DFT results

Compound; Symmetry; Functional; Largest site-resolved magnetic moment [Bohr magnetons]; Saturation magnetisation μ_0M_s [T]; abs(P(EF)) [%]; Lowest energy among non-FM spin configurations, referenced to FM [meV per magnetic atom]
tetragonal IrFe2P; No. 82; r²SCAN; 2.73; 1.27; 38; 79